CCoCrFeY (Pmmm), -3% biaxial strain parallel to (001)
functional: PET-OMat-S (machine-learned potential)
elastic strain energy: 21.97 meV atom⁻¹
average in-plane normal stress (+ tensile, − compressive): -10.21 GPa

Ag3AlGa2S6 (P31c), uniaxial [11-20] strain of +2.4%
functional: PET-OMat-S (machine-learned potential)
elastic strain energy: -1.900 meV atom⁻¹
σ (uniaxial, tension positive): -0.785 GPa

Cd6SSeTe8Zn4 (P1), +0.5% biaxial strain parallel to (001)
functional: MACE-MPA-0 (machine-learned potential)
elastic strain energy: 0.268 meV atom⁻¹
average in-plane normal stress (+ tensile, − compressive): 0.268 GPa

Li3Ag2Cu (Amm2), -3% biaxial strain in the (001) plane
functional: r2SCAN
remark: doubtful
elastic strain energy: 7.094 meV atom⁻¹

GeSbScSe4 (R3m), +1.6% biaxial strain parallel to (0001)
functional: r²SCAN+rVV10
elastic strain energy: 3.850 meV atom⁻¹
average in-plane normal stress (+ tensile, − compressive): 1.522 GPa

AlSr2Zn3 (P-6m2), +1% biaxial strain parallel to (11-20)
functional: PBEsol
remark: doubtful
elastic strain energy: 1.068 meV atom⁻¹

C18H14O2Se2 (P-1), -1.5% biaxial strain parallel to (010)
functional: r²SCAN+D3(BJ)
elastic strain energy: 0.297 meV atom⁻¹
average in-plane normal stress (+ tensile, − compressive): -0.321 GPa

Al2NbO8Ta (Cm), -1% biaxial strain parallel to (100)
functional: SevenNet-0+D3(BJ) (machine-learned potential)
elastic strain energy: 2.336 meV atom⁻¹
average in-plane normal stress (+ tensile, − compressive): -3.149 GPa

Ag3Ga2LaO6 (C2/m), +2% axial strain along [100] at fixed cross-section
functional: r2SCAN
elastic strain energy: 3.177 meV atom⁻¹
σ (uniaxial, tension positive): 3.565 GPa

In2Al5Sb6As (R3m), -3% biaxial strain in the (0001) plane
functional: PET-MAD-S 1.6 (machine-learned potential)
elastic strain energy: 17.82 meV atom⁻¹
average in-plane normal stress (+ tensile, − compressive): -3.315 GPa

TaW7 (P4/mmm), +2% biaxial strain in the (100) plane
functional: EAM (force field)
elastic strain energy: 19.74 meV atom⁻¹
average in-plane normal stress (+ tensile, − compressive): 9.455 GPa

rhombohedral In2O3, +4.5% shear deformation between [1-100] and [11-20]
functional: PBEsol
elastic strain energy: 5.343 meV atom⁻¹
shear component of the stress tensor: 2.950 GPa